Simulation summary

According to DFT (PBE), FeNiSi (Cmcm) (remark: not the ground state; doubtful: it includes the strain energy of another functional's geometry) has a formation energy of -0.28 eV/atom.
According to DFT (PBE), a (10$\bar{1}$0) thin film of LiCl (about 14 Å thick, with I for the outermost Cl) has an ionization energy of 5.69 eV.
According to rigid-ion Morse (force field), GeTiO4 (P312) (remark: doubtful) has a volume of 22.0 Å³/atom.
At the DFT (PBEsol) level, Al substituting for Ge in β-Ge3N4 (P63/m) (1 in 12) shows a substitution energy of -1.07 eV.
At the DFT (PBEsol) level, SnSi5Ge5C (Cm) shows a volume of 20.3 Å³/atom.
According to DFT (LDA), Bi$_{2}$Te$_{2}$Se (R3m) has a computed band gap of 0.29 eV. When Bi2Te2Se (R-3m) is measured, the band gap is 0.3 eV.
According to optB88-vdW, a sheet of ScSbSeTe2 (Cm) (2 layers) (remark: doubtful) has an ionization energy of 4.98 eV.
At the vdW-DF-cx level, BiSbBr$_{6}$ (C2) shows a mean electron effective mass of 0.63 m_e.
At the DFT (LDA) level, a neutral Ga vacancy defect in InGaAlP$_{3}$ (Cm) (36-atom cell) (remark: doubtful: the moment doesn't fit the electron count, so bands are partly filled on this k-mesh) shows a net spin moment of the cell of 1.206 μB and a largest spin moment on one atom of 0.141 μB.
According to DFT (PBEsol), stannite Cu$_{2}$CdSnSe$_{4}$ has a lattice constant a of 5.815 Å and a lattice constant c of 11.38 Å. Experimentally, it has a = 5.819 Å (tetragonal).
According to rVV10, a nanosheet of MnPS$_{3}$ (C2/m) (2 layers) (remark: not the ground state) has a net magnetic moment of 1.00 μB/atom.
At the DFT (PBEsol) level, CrW (Pm$\bar{3}$m) (remark: doubtful) shows a volume of 13.4 Å³/atom.
According to DFT (PBEsol), Ta$_{4}$C$_{3}$N (Fmm2) has a density of 14.41 g/cm³, a mean distance to the nearest neighbour of 2.234 Å, a lattice constant a of 5.716 Å, a lattice constant b of 6.004 Å, a lattice constant c of 10.39 Å and a mean distance from C to its 6 nearest neighbours of 2.245 Å.
According to DFT (PBE), a (11$\bar{2}$0)-oriented GaSe surface (P6$_{3}$/mmc) (9.6 Å film) has a surface energy of 0.33 J/m2.
At the DFT (PBE) level, a (100)-oriented Ga$_{2}$AlNP$_{2}$ surface (Imm2) (3.6 Å film) (remark: doubtful: it includes the strain energy of another functional's geometry) shows a surface energy of 0.61 J/m2.
According to DFT (PBE), a neutral N vacancy defect (next to 1 Al and 4 Sc) in ScAl$_{2}$N$_{3}$ (P$\bar{3}$m1) (36-atom cell) has a mean outward shift of the defect site's first shell of neighbours of 0.008 Å and a largest shift of a host atom of 0.107 Å.
According to DFT (PBE), the (10-10) surface of 6H-ZnS (P63mc) (7.8 Å film) has a mean distance to the nearest neighbour of 2.237 Å, a distance between the film's outermost nuclei of 7.167 Å and a shortest distance between two atoms of 2.097 Å.
According to DFT (PBE), a (110)-oriented CaF2-type PtAl$_{2}$ surface (16.8 Å film) has a work function of 4.51 eV.
At the DFT (PBEsol) level, LaY (P-6m2) shows a density of states within about 0.2 eV of the Fermi level of 1.839 states/eV per atom, a mean Fermi velocity of 2.766 10⁵ m/s, a shear modulus (Hill average) of 17.29 GPa, a Young's modulus (Hill average) of 44.35 GPa, an elastic constant C11 of 56.48 GPa and an elastic constant C12 of 18.77 GPa.
At the PET-OMAD-S (machine-learned potential) level, ordered AgCl$_{0.6}$I$_{0.4}$ (Immm) shows a formation energy of -0.35 eV/atom.
At the PW91 level, the (010) surface of PtPdGeSi (Pmc21) (12.2 Å film) shows a computed band gap of 0.00 eV.
According to DFT (PBE), a neutral As vacancy in cristobalite-type BAsO4 (I-4) (30-atom cell) has a net spin moment of the cell of 1 μB and a largest spin moment on one atom of 0.144 μB.
According to r2SCAN+rVV10, Mo3Co3SnGeSi2 (Pm) has a formation energy of -0.02 eV/atom.
According to DFT (PBEsol), a (001)-oriented B27 TiSi surface (12.5 Å film) has a work function of 4.12 eV.
According to DFT (LDA), a nanosheet of PbAs$_{2}$Se$_{2}$Te$_{2}$ (R$\bar{3}$m) (2 layers) has a computed smallest direct gap of 0.439 eV.
According to DFT (LDA), a (11$\bar{2}$0)-oriented CuPt-ordered In$_{0.5}$Ga$_{0.5}$Sb surface (R3m) (4.4 Å film) has a surface energy of 0.48 J/m2.
According to DFT (LDA), Mg2TiGeO6 (R3) has a hole mass (harmonic mean over directions) of 1.540 m_e, a highest zone-centre vibration of the computed cell of 710.3 cm⁻¹ and an energy of mixing from MgGeO3 and MgTiO3 in the R-3 structure of 26.35 meV/atom.
At the PBE0@PBE level, the (100) surface of Pb5Se3Te2 (C2/m) (12.7 Å film) shows an ionization energy of 5.38 eV.
At the Stillinger-Weber (force field) level, ordered Zn$_{0.25}$Cd$_{0.75}$Te (P$\bar{4}$3m) shows a volume of 32.5 Å³/atom.
According to DFT (PBE), ordered Hf$_{0.5}$Ti$_{0.5}$O$_{2}$ (C2/m) has a shortest distance between two atoms of 1.886 Å.
At the DFT (PBE) level, a (111)-oriented antifluorite Mg$_{2}$Sn surface (Fm$\bar{3}$m) (15.7 Å film) shows an ionization energy of 3.33 eV.
According to PBE+D3(BJ), a Sb-for-Te substitution in W$_{3}$MoSe$_{6}$Te$_{2}$ (Pmm2) (1 in 4) has a lattice constant a of 3.313 Å, a lattice constant b of 13.16 Å, a lattice constant c of 5.750 Å, a mean distance from the doped site to its 3 nearest neighbours of 2.772 Å and a change in volume per atom of -0.553 %.